First-principles data

Ru(SeO3)2 (P-1) by DFT (r2SCAN) → formation energy -0.80 eV per atom
KClO4 (Pnma) by diffusion Monte Carlo on cohesion (with LDA's fixed nodes, against r2SCAN+rVV10) → correction by diffusion Monte Carlo to the cohesive energy -0.22 eV per atom
BPO₃F₂ (Cc) by DFT-PBE → volume 12.8 Å³ per atom
CrNpO6 (P42/m) by r2SCAN+U (remark: the magnetic order is undecided) → largest atomic moment 0.78 μB, magnetisation 0.00 T, lead of parallel spins over the best other order 0.0 meV per magnetic atom
SbBO3 (P21) by r2SCAN+D4 → formation energy -1.96 eV per atom
K₃FeIF₅ (P4/m) by r2SCAN+U → formation energy -2.43 eV per atom
wurtzite-stannite copper cadmium germanium sulfide by DFT-PBE → formation energy -0.42 eV per atom
LuPdBe (P63/mmc) by DFT (r2SCAN) → magnetic moment 0.00 μB per atom
Rb₂Pt (Fm3̄m) by DFT (r2SCAN) → volume 40.4 Å³ per atom
KBe₄As₃ (P4/mmm) by hybrid DFT (HSE06) → computed least direct gap 1.50 eV
KAlC (P4/nmm) by DFT (r2SCAN) → density 1.85 g/cm³, energy above competing phases 235 meV/atom, cohesive energy 3.92 eV/atom, states at Fermi level 0.40 per eV per atom
TiFe (Cmmm) by DFT-PBE → density 6.58 g/cm³, energy above competing phases 79 meV/atom, cohesive energy 5.45 eV/atom, states at Fermi level 0.35 per eV per atom; vs experiment: TiFe (CsCl type, Pm-3m): density = 6.5 g/cm³